DFT results

[PBEsol] Si: the Si(001) surface with 1 Cl, 1 P and 4 H added, structure b8e4c5: E − E_initial = -4.58 eV
[PBEsol] HfO2: monoclinic HfO2 with 1 Si and 2 H added, and 1 Hf and 1 O removed, in charge state −2, structure 76df43: E − E_initial = -2.09 eV